Simulation summary

[rev-vdW-DF2] the reaction SiI* → I* + Si* on Si-terminated IrSi(011) (axes b < a < c): length of the breaking Si-I bond in the transition state = 3.43 angstrom, magnitude of the TS imaginary frequency with the slab atoms held fixed = 59 cm^-1, net Bader charge of the adsorbate at the transition state = 0.35 e, ZPE(TS) − ZPE(reactant state) = -0.01 eV
[DD-r2SCAN] gallium(III) nitride (GaN), H–vacancy defect pair (H_i–V_N), total magnetic moment 0 μB for q = +2 and 1 μB for q = +1 (remark: one charge is never the lowest (negative U); from an extrapolated curve; such values missed their lab check): Franck–Condon shift d_FC in charge state +1, from the geometry of charge state +2 = 1.11 eV
[ωB97M-V/SMD//B3LYP-D4 with no outer waters] displacement of H2O from [Ga(H2O)6]³⁺ by N2H4 to form [Ga(N2H5)(OH)(H2O)4]³⁺ in aqueous solution, ligand, in any protonation state: hydrazine (remark: this method missed its lab check; the method's mean absolute error on like measurements is 8.1 log units): decadic logarithm of the complexation constant at 25 °C = 7.0, Δ_rG° at 25 °C = -39.7 kJ mol⁻¹
[GGA-PBEsol] H/Si(110) (H-capped everywhere but the reacting site), band of the bend of SiH bonded to two Cl and Si (the lower in wavenumber of 2 such; one mode per cell) at the reacting site after the step SiH2Cl2(g) → SiHCl2* + H* (at two bonded surface atoms (bare Si and bare Si)), lateral cell size 1.3 nm² (remark: not checked against measurements; the product may have lower forms; rough, from few k-points): in-plane IR intensity per cell (x + y) = 92 km/mol
[LAK on r2SCAN geometries] amorphous In-Ga-Zn-O (In:Ga:Zn = 3:1:2), O atom (bonded to 1 In and 3 Zn at 1.99 to 2.07 Å), pristine structure from quench run 3 (remark: such values missed their lab check; a learned potential made the glass): ¹⁷O quadrupole coupling C_Q (eQV_zz/h) = -1.48 MHz
[harmonic transition-state theory on RPBE//rev-vdW-DF2] reaction Cu(iPr-amd)* → Cu* + iPr-amd* on Al-terminated θ-CuAl2(001) precovered with 21.9 Cu per nm², 1.83 nm² cell, iPr-amd: N,N'-diisopropylacetamidinate (remark: the surface itself rearranges; the layer rearranges into a lower form than its reference; the saddle has no imaginary mode on a rigid slab; counts from the reactant's rearranged layer; the layer is metastable; may be too fast, as any rise to the separated fragments isn't counted): log10 k_fwd (s⁻¹) at 200 °C = 9.6, log10 k_fwd (s⁻¹) at 300 °C = 10.1, log10 k_fwd (s⁻¹) at 400 °C = 10.4
[r²SCAN] amorphous Ga2O3, Ga atom (bonded to 4 O; 3.36 Å from the defect) at interstitial H (charge -1; as H on metal; nearest metals Ga at 1.5 Å, Ga at 2.9 Å, Ga at 2.9 Å, Ga at 3.0 Å and Ga at 3.3 Å) (remark: not checked against measurements; a learned potential made the glass; usually not the lowest form at this charge; without the cell's charged background, about 0.2 eV higher per unit of positive charge; with the core hole its sign may differ): Ga 1s binding energy shift in the initial-state approximation, relative to the Ga mean in the pristine film = 0.12 eV, initial-state Ga 1s core-level binding energy shift relative to the same atom in the defect-free structure = -0.07 eV
[ωB97X-D3(BJ)] transition state of the gas-phase reaction Hf(N(CH3)2)3Cp + Si(OH)(NH2)3 → Hf(OSi(NH2)3)(N(CH3)2)3 + CpH, singlet path; second reactant: a molecular model of a silanol on nitride; surface modeled: silicon nitride (remark: another of the model's groups binds in the highest saddle, which may lie too low): r_Hf–C (breaking bond) = 2.84 angstrom, MBO(Hf–C) for the breaking bond = 0.53, r_H–O (breaking bond) = 1.25 angstrom, MBO(H–O) for the breaking bond = 0.37, length of the forming Hf–O bond = 2.19 angstrom, Mayer bond order (MBO) of the Hf–O bond being formed = 0.54